Computed values

transition-state theory on optB88-vdW//r2SCAN+rVV10 gives trihydrido(trimethylamine)aluminium adsorbed on a full inhibitor layer of butanethiol (bound by BuSH → C4H9S* + ½ H2; 5.6 per nm²) on bare TiN(100) (1.78 nm² cell, gas at 10 Pa) (remark: not checked against measurements; the reference layer relaxed to a lower form; with estimated vibrations) a log10 of the equilibrium fractional coverage by the intact molecule at 250 °C, ignoring reactions of -9.3.

transition-state theory on ωB97M-V//r2SCAN+rVV10 gives the reaction Co(CO)3(NO) → Co(CO)2(NO)* + CO at a full inhibitor layer of (dimethylamino)trimethylsilane (bound by SiMe3(NMe2) + H* → SiC3H9* + C2H7N; 2.8 per nm²) on a-SiO₂ (4.1 OH/nm²) (supercell area 1.45 nm², p_gas = 10 Pa) (remark: not checked against measurements; its electronic state is in doubt; one patch of a glass that a learned potential made; the slab has a lower form; with estimated vibrations) a log10 of the net rate per site in s⁻¹ at 150 °C, for this reaction in the absence of competing ones of -7.5, a log10 of the net rate per site in s⁻¹ at 250 °C, for this reaction in the absence of competing ones of -5.9 and a log10 of the net rate per site in s⁻¹ at 350 °C, for this reaction in the absence of competing ones of -4.8.

transition-state theory on r2SCAN+rVV10 gives the reaction Hf(NEtMe)4 → HfC12H32N4(H)* (in which the surface's O-H bond parts, with what it took from the surface in brackets; Hf(NEtMe)4 = tetrakis(ethylmethylamido)hafnium) at a full inhibitor layer of bis(dimethylamino)dimethylsilane (bound by SiMe2(NMe2)2 + H* → SiC4H12N* + C2H7N; 1.7 per nm²) on amorphous HfO2 with 6.7 OH per nm² (1.19 nm² cell, gas at 10 Pa) (remark: not checked against measurements; a product has no bond to the surface, and might desorb; one patch of a glass that a learned potential made; the product can fall back, so it assumes a further step that takes 1 s; with estimated vibrations) a log10 of the net rate per site in s⁻¹ at 150 °C, for this reaction in the absence of competing ones of -11.5, a log10 of the net rate per site in s⁻¹ at 250 °C, for this reaction in the absence of competing ones of -12.8 and a log10 of the net rate per site in s⁻¹ at 350 °C, for this reaction in the absence of competing ones of -13.7.

transition-state theory on optB88-vdW//r2SCAN+rVV10 gives the reaction AlMe3 → AlMe2* + Me* (AlMe3 = trimethylaluminium) at a full inhibitor layer of aniline (bound by aniline → C6H6N* + ½ H2; 2.7 per nm²), less one molecule per cell, on bare W(110) (1.48 nm² cell, gas at 10 Pa) (remark: not checked against measurements; the product can fall back, so it assumes a further step that takes 1 s; with estimated vibrations) a log10 of the net rate per site in s⁻¹ at 150 °C, for this reaction in the absence of competing ones of 1.3, a log10 of the net rate per site in s⁻¹ at 250 °C, for this reaction in the absence of competing ones of 1.1 and a log10 of the net rate per site in s⁻¹ at 350 °C, for this reaction in the absence of competing ones of 0.0.

transition-state theory on rev-vdW-DF2//r2SCAN+rVV10 gives the reaction Ru(tmm)(CO)3 → Ru(tmm)(CO)2* + CO* (Ru(tmm)(CO)3 = tricarbonyl(trimethylenemethane)ruthenium) at a full inhibitor layer of isopropanol (bound by iPrOH → C3H7O* + ½ H2; 3.4 per nm²) on bare Cu(111) (1.48 nm² cell, gas at 10 Pa) (remark: not checked against measurements; from a constrained structure, not a true saddle; the inhibitors move aside, over an unknown barrier; the product can fall back, so it assumes a further step that takes 1 s; the top may be a constrained point on the way into the layer; with estimated vibrations) a log10 of the net rate per site in s⁻¹ at 150 °C, for this reaction in the absence of competing ones of -23.9, a log10 of the net rate per site in s⁻¹ at 250 °C, for this reaction in the absence of competing ones of -21.8 and a log10 of the net rate per site in s⁻¹ at 350 °C, for this reaction in the absence of competing ones of -20.4.

rev-vdW-DF2//r2SCAN+rVV10 gives the reaction [C4H9Si]H* + Hf(NMe2)4 → [C4H9Si]Hf(NMe2)3* + HNMe2 (Hf(NMe2)4 = tetrakis(dimethylamido)hafnium) at a full inhibitor layer of butylsilane (bound by SiH3(nBu) → SiC4H10* + H2; 6.3 per nm²), less one molecule per cell, on pristine Ru(0001) (1.57 nm² supercell) (remark: not checked against measurements; from a constrained structure, not a true saddle; the reference layer relaxed to a lower form) a ΔE‡ relative to the separated reactants of 7.71 eV and an activation barrier from the adsorbed state of 8.26 eV.